Calculated properties

## gaseous PO2, name: phosphorus dioxide
G0W0@ωB97X-D3(BJ)//ωB97X-D3(BJ) results
remark: not checked against measurements
negative of the energy of occupied level 13 relative to vacuum, counted from the highest, degenerate levels grouped: 33.2 eV

## gaseous V(NMe2)3, name: tris(dimethylamido)vanadium
G0W0@ωB97X-D3(BJ)//ωB97X-D3(BJ) results
remark: not checked against measurements
negative of the energy of occupied level 13 relative to vacuum, counted from the highest, degenerate levels grouped: 12.9 eV
negative of the energy of occupied level 14 relative to vacuum, counted from the highest, degenerate levels grouped: 13.6 eV
negative of the energy of occupied level 15 relative to vacuum, counted from the highest, degenerate levels grouped: 14.7 eV
negative of the energy of occupied level 16 relative to vacuum, counted from the highest, degenerate levels grouped: 14.9 eV
negative of the energy of occupied level 17 relative to vacuum, counted from the highest, degenerate levels grouped: 15.2 eV
negative of the energy of occupied level 18 relative to vacuum, counted from the highest, degenerate levels grouped: 15.3 eV